Calculated properties

Crystal	Space group	Functional	Result
Mg3RuZn8	P3m1, trigonal	DFT (r2SCAN)	plasma frequency ωp 2.41 eV; Fermi velocity vF (rms) 4.32 ×10⁵ m/s; ρ0 × λ 46.6 ×10⁻¹⁶ Ω m²; ωp,min 2.07 eV; maximum Drude plasma frequency 2.57 eV; ρλ along the most favorable axis 45.1 ×10⁻¹⁶ Ω m²
Y8AuTe4Se3	R-3m	r2SCAN+rVV10	plasma frequency ωp 2.68 eV; Fermi velocity vF (rms) 3.65 ×10⁵ m/s; ρ0 × λ 27.6 ×10⁻¹⁶ Ω m²; ωp,min 2.34 eV; maximum Drude plasma frequency 2.84 eV; ρλ along the most favorable axis 24.8 ×10⁻¹⁶ Ω m²
SrYAu2Ga4	Amm2, orthorhombic	DFT (r2SCAN)	plasma frequency ωp 3.60 eV; Fermi velocity vF (rms) 6.58 ×10⁵ m/s; ρ0 × λ 26.3 ×10⁻¹⁶ Ω m²; ωp,min 3.52 eV; maximum Drude plasma frequency 3.68 eV; ρλ along the most favorable axis 23.3 ×10⁻¹⁶ Ω m²
TiFe4Sn	F-43m	DFT (r2SCAN)	plasma frequency ωp 2.09 eV; Fermi velocity vF (rms) 2.75 ×10⁵ m/s; ρ0 × λ 34.5 ×10⁻¹⁶ Ω m²; current spin polarization 63 %
TiTa3Mo4	P4/mmm, tetragonal	DFT (r2SCAN)	plasma frequency ωp 7.44 eV; Fermi velocity vF (rms) 5.83 ×10⁵ m/s; ρ0 × λ 5.88 ×10⁻¹⁶ Ω m²; ωp,min 7.34 eV; maximum Drude plasma frequency 7.65 eV; ρλ along the most favorable axis 5.83 ×10⁻¹⁶ Ω m²
MgGa4Al	P-6m2, hexagonal	DFT (r2SCAN)	plasma frequency ωp 6.48 eV; Fermi velocity vF (rms) 9.75 ×10⁵ m/s; ρ0 × λ 12.1 ×10⁻¹⁶ Ω m²; ωp,min 5.60 eV; maximum Drude plasma frequency 6.88 eV; ρλ along the most favorable axis 10.9 ×10⁻¹⁶ Ω m²
Ca5Pt2Ga	I4/mcm	DFT (r2SCAN)	plasma frequency ωp 1.97 eV; Fermi velocity vF (rms) 4.19 ×10⁵ m/s; ρ0 × λ 56.6 ×10⁻¹⁶ Ω m²; ωp,min 1.93 eV; maximum Drude plasma frequency 1.99 eV; ρλ along the most favorable axis 55.2 ×10⁻¹⁶ Ω m²
Zr2CuAl4	Cmcm	DFT (r2SCAN)	plasma frequency ωp 2.70 eV; Fermi velocity vF (rms) 3.20 ×10⁵ m/s; ρ0 × λ 23.1 ×10⁻¹⁶ Ω m²; ωp,min 2.59 eV; maximum Drude plasma frequency 2.76 eV; ρλ along the most favorable axis 22.3 ×10⁻¹⁶ Ω m²
YFe2B2C	I4/mmm	DFT (r2SCAN)	plasma frequency ωp 2.83 eV; Fermi velocity vF (rms) 3.12 ×10⁵ m/s; ρ0 × λ 20.6 ×10⁻¹⁶ Ω m²; ωp,min 1.55 eV; maximum Drude plasma frequency 3.28 eV; ρλ along the most favorable axis 15.3 ×10⁻¹⁶ Ω m²
BaRhSn	P4/nmm, tetragonal	DFT (r2SCAN)	plasma frequency ωp 3.19 eV; Fermi velocity vF (rms) 3.77 ×10⁵ m/s; ρ0 × λ 19.3 ×10⁻¹⁶ Ω m²; ωp,min 2.76 eV; maximum Drude plasma frequency 3.39 eV; ρλ along the most favorable axis 17.3 ×10⁻¹⁶ Ω m²
Ca2HfPt7P3	I-4m2	DFT (r2SCAN)	plasma frequency ωp 2.87 eV; Fermi velocity vF (rms) 3.99 ×10⁵ m/s; ρ0 × λ 26.4 ×10⁻¹⁶ Ω m²; ωp,min 2.09 eV; maximum Drude plasma frequency 3.19 eV; ρλ along the most favorable axis 21.8 ×10⁻¹⁶ Ω m²
SnSbAs	P3m1	r2SCAN+rVV10	plasma frequency ωp 9.79 eV; Fermi velocity vF (rms) 13.1 ×10⁵ m/s; ρ0 × λ 7.15 ×10⁻¹⁶ Ω m²; ωp,min 9.70 eV; maximum Drude plasma frequency 9.95 eV; ρλ along the most favorable axis 7.12 ×10⁻¹⁶ Ω m²